Computed values

When a shorted capacitor of polar (Pca21) Hf0.5Zr0.5O2 (111) between Ru(0001) electrodes (6 cation planes thick, ordered alloy, hcp Ru strained to fit the film, abrupt single-domain model, polarization counted from cubic fluorite, polarized from bottom to top, with one added H atom just under cation plane 6 from the bottom (by its place in the cubic fluorite), one per 45 Å², neutral cell) is calculated with PBEsol with a finer k-mesh on r²SCAN+rVV10 geometries (remark: not checked against measurements), the formation energy of the added H (relative to H2 at 0 K, uncorrected) is 0.37 eV.